Calculated properties

amorphous InGaZnO4 with 6.9 OH per nm², Si atom (in Cl4HOSi2; bonded to 3 Cl and Si) of the adsorbed product of the step O-Si(SiCl3)Cl2* + H2O → O-Si(SiCl3)Cl(OH)* + HCl (earlier: Si2Cl6 binds at O-H and loses Cl as HCl; SiCl3 = trichlorosilyl), coverage 0.86 per nm² | r²SCAN ΔSCF on r²SCAN+rVV10 geometries (remark: its lab check passed, but had no case like this; one small patch, and a learned potential made the glass; the surface is metastable, as it has a lower form; the product may have lower forms) | core-level Si 2p3/2 binding energy (from the vacuum level of the adsorbate-free surface, calibrated to one measured line): 107.78 eV
amorphous In-Zn oxide (In:Zn = 1:3), O atom (bonded to 3 In and 1 Zn at 1.98 to 2.19 Å), defect-free, quenched sample 2 | r²SCAN with semicore states (remark: such values missed their lab check; a learned potential made the glass) | quadrupole coupling C_Q of ¹⁷O: -1.40 MHz
vacancy-compensated Ba-doped Pca2₁ ZrO2, Ba on 3.12% of cation sites and vacancies on 1.56% of O sites, Zr31BaO63 SQS (one configuration), (001) film, in-plane strain +2% biaxial, single domain, long axis labelled 1, polarization axis labelled 3 with its sense taken from the fluorite parent | r2SCAN (remark: not checked against measurements) | piezoelectric constant d33,f of a clamped film (along its normal): -6.62 pm/V
gaseous RuHF3, name: trifluorohydridoruthenium | ωB97X-D3(BJ) (remark: a ground state's spin is unsure) | Ru-H distance: 1.512 Å | Ru-F distance (center to ligand): 1.810 Å | F-Ru-F angle: 119 degrees | F-Ru-H angle: 96 degrees
fragmentation pathway [HfCl(NH2)3]⁺ → Hf(NH2)3 + [Cl]⁺ (gas phase) | ωB97M-V//ωB97X-D3(BJ) (remark: not checked against measurements) | dissociation energy at 0 K: 9.73 eV
hydrogenated a-SiCN containing 21 atom % H (Si46N32C26H28 supercell), reaction Si-H + H2O → Si-OH + H2 of one molecule with one Si-H bond, at one 1.49 Å bond picked for a low transition state and for a low product, with the attacked Si bonded to 1 H and 3 N, and the leaving H to 1 Si | transition-state theory on r²SCAN+rVV10 (remark: not checked against measurements; the glass is a bond-switching model; this glass's gap and easiest reactions may be those of defects; no tunnelling or back reaction) | log10 of the rate constant in s⁻¹ (once the molecule is beside the bond, 400 °C): 1.7 | log10 of the rate per bond in s⁻¹ (in equilibrium with the gas at 1 bar, 400 °C): -0.3 | log10 of the rate constant in s⁻¹ (once the molecule is beside the bond, 900 °C): 6.0 | log10 of the rate per bond in s⁻¹ (in equilibrium with the gas at 1 bar, 900 °C): 2.2
bond scission of adsorbed N2O that gives N2* and O* on rhodium (111) | rev-vdW-DF2 | N-O distance in the transition state (breaking bond): 1.54 Å | magnitude of the transition state's imaginary frequency (rigid slab): 514 cm-1 | net Bader charge on the adsorbate in the transition state: -0.69 e | zero-point correction to the forward barrier: -0.05 eV
CH3 adlayer on the Si-terminated (10-11) surface of hexagonal MoSi2, simulation cell of 1.07 nm² in the surface plane | RPBE//rev-vdW-DF2 (remark: not checked against measurements) | mean adsorption energy per adsorbate (negative if bound) (0.9 per nm²): -2.06 eV | mean adsorption energy per adsorbate (negative if bound) (2.8 per nm²): -1.95 eV | mean adsorption energy per adsorbate (negative if bound) (3.7 per nm²): -1.91 eV | mean adsorption energy per adsorbate (negative if bound) (5.6 per nm²): -1.83 eV
the reaction CHNH2* → CNH2* + H* on Si-terminated TaSi2(10-12) | RPBE//rev-vdW-DF2 (remark: not checked against measurements; the surface itself rearranges) | reaction energy (each species adsorbed separately): 0.06 eV
gaseous dichlorodioxochromium (CrO2Cl2), Cr atom (bonded to 2 O and 2 Cl), gas phase, single molecule | HSE06 ΔSCF on r²SCAN+rVV10 geometries (remark: its calibration, in a metal, may not carry over; functionals disagree widely; less sure for a transition metal in a compound) | core-level Cr 2p3/2 binding energy (from the vacuum level, calibrated to one measured line): 587.61 eV
otherwise hydrogen-covered silicon (110) face, band of the Si-H stretch of SiH bonded to three Si (one mode per cell) at the reacting site after the step NH3(g) → NH2* + H* (at two bonded surface atoms (bare Si and bare Si)), lateral cell size 1.3 nm² | rev-vdW-DF2 (remark: the product may have lower forms) | harmonic wavenumber: 2071 cm-1
amorphous mixed oxide of indium, gallium and zinc in the atomic proportions 1:3:2, O atom (bonded to 1 In, 1 Ga and 1 Zn at 1.85 to 2.17 Å), defect-free, melt-quenched sample 1 | r2SCAN (remark: such values missed their lab check; a learned potential made the glass) | quadrupole coupling C_Q of ¹⁷O: 6.10 MHz | field-gradient asymmetry η: 0.06
formation of [Hf(OH)6]²⁻(aq) and H⁺(aq) from [Hf(OH)5(H2O)]⁻(aq) | LC-ωPBE-D3(BJ)/SMD//B3LYP-D4 with no outer waters and a literature proton hydration energy (remark: the same calculation in ωB97M-V/SMD missed its lab check; the method's mean absolute error on like measurements is 4.1 log units) | pKa at 25 °C: 15.0
Ge (Fd-3m) with P on 0.463% of the Ge sites (2.0×10²⁰ cm⁻³), periodic array of neutral dopants, at the undoped r2SCAN lattice, no spin-orbit coupling, conduction band edge taken at L | TASK on r²SCAN geometries (remark: not checked against measurements) | energy of the conduction valley at Γ relative to the band edge (undoped host): -0.077 eV | change on doping in the energy of the conduction valley at Γ relative to the band edge: -0.028 eV | energy of the conduction valley at 0.81 of the way from Γ to X relative to the band edge (undoped host): 0.439 eV | change on doping in the energy of the conduction valley at 0.81 of the way from Γ to X relative to the band edge: -0.005 eV
gas-phase reaction AlH3(PMe3) → AlH3 + PMe3 | PBE0-D3(BJ) (remark: this method missed its lab check) | bond dissociation enthalpy at 298 K: 122.3 kJ/mol | reaction entropy at 298 K and 1 bar: 133 J/(mol K)
the reaction Nb(CH3)Cl* → Nb(CH3)* + Cl* on Si-terminated NbSi2(10-12) | r²SCAN+rVV10//rev-vdW-DF2 (remark: this method puts whole depositions too far uphill) | reaction energy (each species adsorbed separately): 0.27 eV
a-SiO2 with an OH site density of 4.1 sites/nm², reaction O-H* + Mo(MeCp)(CO)2(NO) → O-Mo(CO)2(NO)* + MeCpH (Mo(MeCp)(CO)2(NO) = dicarbonyl(methylcyclopentadienyl)(nitrosyl)molybdenum), surface cell area 1.45 nm², p = 10 Pa | transition-state theory on HSE06-D3(BJ)//r²SCAN+rVV10 (remark: r2SCAN+rVV10 missed its lab check on sticking probabilities; one patch of a glass that a learned potential made; the slab has a lower form) | log10 of the net rate per site in s⁻¹, ignoring competing reactions (150 °C): -8.4 | log10 of the net rate per site in s⁻¹, ignoring competing reactions (250 °C): -6.9 | log10 of the net rate per site in s⁻¹, ignoring competing reactions (350 °C): -6.0 | log10 of the net rate per site in s⁻¹, ignoring competing reactions (450 °C): -5.3
H2 on an otherwise clean Ru(0001) surface, coverage 0.99 per nm², reacted: split into 2 × H (on Ru), 1 H-H bond opened | RPBE (remark: the same calculation in r2SCAN+rVV10 missed its lab check; other products may be lower) | reactive adsorption energy from the gas (negative if exothermic): -0.96 eV
vanadium silicide (VSi2) (P6_222), 0.2 at% V above stoichiometry | PBEsol + dilute-defect thermodynamics (remark: the same calculation in r2SCAN missed its lab check on diffusion in compounds) | effective activation energy at 300 °C of diffusion by the Si vacancy, formation plus migration (along c): 2.26 eV | effective activation energy at 300 °C of diffusion by the Si interstitial, formation plus migration (along c): 6.13 eV | effective activation energy at 300 °C of diffusion by the V interstitial, formation plus migration (along c): 5.51 eV
diffusion of the W self-interstitial along the (211) twin boundary in C11b WSi2 | r2SCAN (remark: not checked against measurements; the defect's lowest form includes an antisite, and might come apart) | segregation energy from the same defect in bulk WSi2 (negative if bound): -5.94 eV
amorphous Ni50Zr50 with one added Ni atom, inserted into the largest voids, then relaxed, average over sites | r2SCAN (remark: not checked against measurements; a learned potential made the glass; some hops end in hardly any well) | solution energy at the easiest hop's saddle (against bulk Ni): 0.33 eV
(0001) plane of graphite, one impact of a neutral 5 eV Ar atom, incidence angle 60° from the surface normal, impact parameters 1.80 and 0.95 Å to two top-layer C atoms, slab at 0 K, depth measured from the topmost host atom, positive inward | r²SCAN molecular dynamics (remark: the total energy wasn't well conserved; one trajectory, not a mean) | gain in potential energy (at 207.9 fs): 0.15 eV
gaseous GeCl3, name: trichlorogermyl radical | CCSD(T)//ωB97X-D3(BJ) (remark: not checked against measurements) | vertical ionization energy: 9.60 eV | adiabatic ionization energy: 8.44 eV | vertical electron affinity: 2.96 eV | adiabatic electron affinity: 3.85 eV | anion vertical detachment energy: 4.56 eV
adsorbed AlF2 on W(110) | optB88-vdW//rev-vdW-DF2 (remark: the same calculation in rev-vdW-DF2 missed its lab check) | formation energy (against Al(s), HF(g) and H2(g)): -4.27 eV